Q: What does r2SCAN on HSE06 geometries give for the Sn–vacancy complex (Sn_Hf–Vac_O) in monoclinic hafnium oxide (P2_1/c) (charge +1, spin 1/2, on the O site with 3 Hf at a mean 2.08 Å, about C1 symmetry, nucleus: Hf with 6 O at 2.01 to 2.21 Å, 3.38 Å from the atom with the most spin) (remark: this charge is never the stable one; the isotropic part lacks core polarization)?
A: The ¹⁷⁷Hf isotropic hyperfine parameter a_iso is 10.6 MHz and the axial hyperfine constant b of hafnium-177 with A∥ = a + 2b is 1.39 MHz.

Q: What does LAK give for YAu2 (I4/mmm) (cell and coordinates from the r²SCAN meta-GGA)?
A: The ρλ along the a axis at constant λ is 17.3 ×10⁻¹⁶ Ω m², the ρ₀λ product along c (constant mean free path approximation) is 13.1 ×10⁻¹⁶ Ω m² and the ρλ (constant λ, from direction-averaged σ) is 15.6 ×10⁻¹⁶ Ω m².

Task: estimate the r2SCAN on r2SCAN+rVV10 geometries result for reacted TaCl5 (split into Cl4Ta (on Si) and Cl (on Si)) on bare Si(100), with buckled dimers (p(2×2)) (coverage 0.85 per nm²) (remark: other products may be lower).
Answer: ΔVL on adsorption with respect to the adsorbate-free substrate -0.04 eV

Q: What does LDA on r2SCAN+rVV10 geometries give for a free-standing (001) slab of polar orthorhombic (Pca21) Hf0.5Zr0.5O2 with 6 cation layers (spontaneous polarization along c, Hf and Zr on alternating atomic planes, 1 × 2 lateral cell, positive face gains and negative face loses 1 O²⁻ per 53 Å²) (remark: not checked against measurements)?
A: The parent-crystal ΔE vs. bulk monoclinic (P21/c) is 43.9 meV per cation.

Task: estimate the HSE06 result for an O vacancy near the SiO2/Si3N4 interface (0.2 Å from interface 2 in a-SiO2, coordinated by 2 Si) (remark: one site in one model; the defect moves or rebonds away from this site; this method missed its lab check; includes rebonding).
Answer: mass-weighted structural difference between the equilibrium geometries in charge states +2 and 0 11.3 amu^½ Å

Q: What does LAK on r2SCAN geometries give for an In atom (bonded to 5 O; to 6 O without the defect; 2.44 Å from the defect) at an O vacancy holding two H (charge +2; as one H on metal and a hydroxyl; the missing O was bonded to 1 In and 3 Zn; nearest metals Zn at 2.0 Å, Zn at 2.3 Å, Zn at 2.4 Å, In at 2.4 Å and Zn at 3.2 Å) in amorphous In-Zn-O with In:Zn = 1:3 (remark: such values missed their lab check, which had only other elements; a learned potential made the glass)?
A: The ¹¹⁵In NMR quadrupolar coupling parameter C_Q is 267 MHz.

Task: estimate the ωB97M-V/SMD//B3LYP-D4 result for transition state 2 of the aqueous-phase Si(OSiH3)2Cl-OSiH3 + HF reaction (Si–O scission, cluster model of SiO2) (3 further explicit waters, etchant at 1 mol/L, associative path; at this point: H transfer).
Answer: Si-O Wiberg bond order (bond to the leaving group) 0.43, intrinsic atomic orbital (IAO) charge on the Si center 1.81 e and charge of the departing O atom in the intrinsic atomic orbital basis -0.88 e

Q: What does rev-vdW-DF2 give for Al(iPr-amd)Cl adsorbed on Al-terminated θ-CuAl2(001) (iPr-amd: N,N'-diisopropylacetamidinate)?
A: The longest C-N bond length in the adsorbate is 1.57 Å and the Al–Cl bond length in the adsorbate is 2.17 Å.

Task: estimate the r2SCAN+rVV10//rev-vdW-DF2 result for amidinate ligand loss (Al(Me-amd)Cl* → AlCl* + Me-amd*) on the Al/Ir termination of IrAl(110) (Me-amd: N,N'-dimethylacetamidinate) (remark: this method puts whole depositions too far uphill).
Answer: energy of reaction with all species adsorbed separately 0.14 eV

Q: What does ωB97M-V//ωB97X-D3(BJ) give for the gas-phase dissociation GaH3(NHMe2)⁺ (in loosely held pieces) → GaH2(NHMe2) + H⁺ (remark: not checked against measurements)?
A: The fragmentation energy at 0 K is 8.89 eV.

Task: estimate the harmonic transition-state theory on RPBE//rev-vdW-DF2 result for Rh(CH2CHCH2)3* → Rh(CH2CHCH2)2(CH2CHCH)* + H* on Rh(111) precovered with 5.1 H/nm² (cell cross-section 1.57 nm^2) (remark: may be too fast, as any rise to the separated fragments isn't counted; the reactant is unbound in this method, so this means little).
Answer: log10 k_f(200 °C) in s⁻¹ 5.5, log10 k_f(300 °C) in s⁻¹ 6.7 and log10 k_f(400 °C) in s⁻¹ 7.6

Task: estimate the r2SCAN + a Boltzmann size-effect model result for WAlB (Cmcm) ((100) top surface, current along [001], single crystal with fully diffuse surfaces) (remark: not checked against measurements; its bulk resistivity comes from a calculation that missed its lab check).
Answer: resistivity of a 5 nm wide square wire at 295 K 65.5 μΩ-cm, resistivity of a 10 nm wide square wire at 295 K 43.9 μΩ-cm and resistivity of a 20 nm wide square wire at 295 K 32.4 μΩ-cm

Task: estimate the optB88-vdW on rev-vdW-DF2 geometries result for an ordered monolayer of the carboxylic acid C13H26O2 (R-COOH → RCOO* + ½ H2, R = dodecyl) on Cu(100) (clean surface) (1-molecule cell, 3.94 molecules/nm²) (remark: not checked against measurements).
Answer: ΔE_rxn per molecule (vs uncoated surface + gas, negative if favourable) -2.38 eV

Task: estimate the r2SCAN result for a free-standing 0.68 nm thick (110) film of WSi2 (I4/mmm) (3 atomic layers, with 5.6 H atoms/nm² adsorbed in an ordered layer on the top face) (remark: this method missed its lab check on elements' work functions).
Answer: average work function of the top and bottom surfaces 4.76 eV

Task: estimate the r2SCAN result for an O atom (bonded to 1 In and 3 Zn; 2.57 Å from the defect) at an O vacancy (charge 0; the missing O was bonded to 2 In and 2 Zn; nearest metals In at 1.4 Å, Zn at 2.2 Å, Zn at 2.6 Å, Zn at 2.6 Å and In at 2.7 Å) in a-InGaZnO (In:Ga:Zn = 5:1:6) (remark: such values missed their lab check; a learned potential made the glass).
Answer: C_Q(¹⁷O) -1.63 MHz and electric field gradient asymmetry parameter 0.78

Task: estimate the r2SCAN with half a core hole result for an O atom (neighbours Zn at 1.90 Å (which has 4 O), In at 2.08 Å (4 O), Zn at 2.16 Å (4 O), In at 2.23 Å (5 O); 3.98 Å from the defect) at an O vacancy (charge +2; the missing O was bonded to 3 In and 1 Zn; nearest metals In at 2.4 Å, In at 2.6 Å, Zn at 2.8 Å, In at 3.2 Å and Zn at 3.3 Å) in amorphous InGaZnO4 of low density (5.24 g/cm³) (1 eV broadening, energy scale calibrated to ZnO's measured peak) (remark: not checked against measurements; a learned potential made the glass; includes a lasting rearrangement of the glass).
Answer: σ_peak (O K-edge absorption, 1st of 4 peaks) 0.94 Mb, X-ray absorption cross-section σ at the 2nd of 4 O K-edge peaks 1.00 Mb, O K-edge XAS peak height (absolute cross section, 3rd of 4 peaks) 0.80 Mb and O K-edge XAS peak cross-section (peak 4 of 4) 0.48 Mb

Task: estimate the r2SCAN + spin-orbit coupling + Boltzmann transport with a constant relaxation time result for ScAuSi (P-6m2) (cell and coordinates from the r²SCAN meta-GGA) (remark: the same calculation in r2SCAN missed its lab check on Hall coefficients for a constant mean free path; a component's sign depends on the scattering that is assumed).
Answer: normal Hall coefficient at 295 K (low field along a, negative for n-type conduction) 68.7 ×10⁻¹⁰ m³/C, ordinary weak-field Hall coefficient at 295 K with the field along the c axis (negative for electron-like carriers) 164 ×10⁻¹⁰ m³/C and directionally averaged low-field Hall coefficient R_0 at T = 295 K 101 ×10⁻¹⁰ m³/C

Q: What does CCSD(T)//ωB97X-D3(BJ) give for gaseous SiH3(StBu) (name: (tert-butanethiolato)silane) (remark: not checked against measurements; the ion is at best metastable)?
A: The adiabatic electron affinity (AEA) is -0.60 eV and the vertical detachment energy of the anion is 1.02 eV.

Q: What does r2SCAN with half a core hole give for an O atom (neighbours Ga at 1.83 Å (which has 4 O), Ga at 1.89 Å (4 O), Zn at 1.92 Å (4 O); 2.41 Å from the defect) at an O vacancy (charge 0; the missing O was bonded to 3 Ga; nearest metals Ga at 1.5 Å, Ga at 1.7 Å, Ga at 2.6 Å, Ga at 3.4 Å and Zn at 3.4 Å) in a-InGaZnO (In:Ga:Zn = 1:2:1) (spectrum broadened by 1 eV, photon energies calibrated using the experimental ZnO peak) (remark: such values missed their lab check; a learned potential made the glass)?
A: The O K-edge absorption onset at a cross section of 0.25 Mb is 532.95 eV, the absorption-weighted mean photon energy ⟨E⟩ at the O K edge from 528 to 548 eV is 539.26 eV, the O K-edge XANES peak energy (peak 1 of 3) is 536.2 eV, the O K-edge absorption peak energy (2nd of 3 peaks) is 540.1 eV and the E_peak (O K-edge absorption, peak 3 of 3) is 546.9 eV.

Q: What does rev-vdW-DF2 give for the conversion of H2O* + Cl* into HCl* + OH* on the Si-terminated PtSi(011) slab (bulk cell with b < a < c) (remark: not checked against measurements)?
A: The energy of reaction with all species adsorbed separately is 0.36 eV.

Q: What does transition-state theory on ωB97M(2)//ωB97M-V give for the gas-phase reaction TeI2 + NH3 → TeI(NH2) + HI (remark: not checked against measurements; the saddle lies below the separated products; the barrier from the reactants' complex may be much higher)?
A: The log10 of the pseudo-first-order rate coefficient (s⁻¹) at 200 °C under 100 Pa of the co-reactant is -5.9, the log10 of the pseudo-first-order rate coefficient (s⁻¹) at 300 °C under 100 Pa of the co-reactant is -4.5 and the log10 of the pseudo-first-order rate coefficient (s⁻¹) at 400 °C under 100 Pa of the co-reactant is -3.5.

Q: What does HSE06 give for wurtzite GaN alloyed with Er at 4.17% of the cation sites (stress-free, Ga46Er2N48 SQS supercell, one configuration) (remark: not checked against measurements)?
A: The lattice constant a is 3.209 Å and the cell parameter c is 5.201 Å.

Task: estimate the B2GP-PLYP-D3(BJ)//ωB97X-D3(BJ) result for the gas-phase ion-pair formation e⁻ + NEt3 → NEt2⁺ (rearranged) + C2H5⁻ + e⁻ (parent molecule: triethylamine) (remark: not checked against measurements).
Answer: thermochemical reaction threshold ΔE(0 K) 8.46 eV

Task: estimate the ωB97M-V//ωB97X-D3(BJ) result for gaseous CoH(chd) (name: (1,3-cyclohexadiene)hydridocobalt).
Answer: ground state multiplicity M 3

Q: What does PBEsol give for La2Ni2I (P-6m2) (cell and coordinates from the r²SCAN meta-GGA) (remark: without dispersion, so weakly bound layers or chains may lie too far apart)?
A: The ballistic-limit conductance per cross-sectional area, current crossing the (0001) plane is 0.173 ×10¹⁵ S/m², the ballistic-limit conductance per cross-sectional area, current crossing the (10-10) plane is 0.386 ×10¹⁵ S/m², the ballistic-limit conductance per cross-sectional area, current crossing the (11-20) plane is 0.380 ×10¹⁵ S/m² and the ballistic-limit conductance per cross-sectional area, current crossing the (10-11) plane is 0.373 ×10¹⁵ S/m².

Q: What does PBEsol give for interstitial Cu in Cu3Al (Pmmn) (with the a axis shorter than b) (remark: not checked against measurements)?
A: The E_f,eff (300 °C, stoichiometric composition) is 3.23 eV.

Q: What does ωB97X-D3(BJ) give for gaseous CoCl2(PMe3)⁻ (triplet, anion of: dichloro(trimethylphosphine)cobalt)?
A: The zero-point energy E_ZP is 3.168 eV.

Task: estimate the r2SCAN+rVV10 on r2SCAN geometries result for an interstitial Ru solute atom in organically modified silicate glass (SiCOH) with two methyl groups to every three Si (in charge state +1, E_F = (E_VBM + E_CBM)/2, averaged over the most favourable site per cell) (remark: not checked against measurements; the glass is a bond-switching model).
Answer: incorporation energy with respect to bulk Ru 4.89 eV and solution energy relative to a free ruthenium atom -1.78 eV

Q: What does RPBE give for an isolated Ir atom adsorbed at the B-type ledge of Co(0001) (triangular microfacet geometry) (remark: the same calculation in r2SCAN+rVV10 missed its lab check on barriers; the adatom is metastable, as it's lower once it enters or rearranges the surface; it may sink or react before it hops)?
A: The migration barrier on the upper terrace, by hopping is 0.111 eV and the activation energy for adatom hopping along the foot of the step is 0.530 eV.

Q: What does HSE06 on r2SCAN geometries give for an O atom (of a hydroxyl; neighbours Ga at 1.90 Å (which has 4 O), Ga at 1.98 Å (3 O); H at 1.003 Å; 1.0 Å from the defect) at interstitial H (charge -1; as a hydroxyl; nearest metals Ga at 2.5 Å, Ga at 2.7 Å, In at 2.8 Å, In at 3.0 Å and Ga at 3.2 Å) in a-InGaZnO (In:Ga:Zn = 2:3:1) (remark: such values missed their lab check; a learned potential made the glass; it may ionize in a larger cell; metals trap two of the electrons, and in HSE06 such forms are almost never as stable as charge +1; the sign means little, as η is near 1)?
A: The C_Q(¹⁷O) is 5.58 MHz and the electric field gradient asymmetry parameter is 0.91.

Q: What does HSE06-D3//r2SCAN+rVV10 give for EtSH adsorbed on hydroxylated wurtzite ZnO(0001), with 5.6 bridging OH per nm² (non-dissociative adsorption, θ = 0.92 nm⁻²) (remark: not checked against measurements; the slab has an unscreened polarization field; at best metastable, as a reacted form is lower in r2SCAN+rVV10; a bond of the surface opens)?
A: The adsorption energy, defined as E(adsorbate/surface) − E(surface) − E(free adsorbate) is -0.72 eV.

Task: estimate the LAK result for NbSe3 (P21/m) (r2SCAN structure, axes b < a < c) (remark: without dispersion, so weakly bound layers or chains may lie too far apart).
Answer: v_F (Fermi-surface average) 4.17 ×10⁵ m/s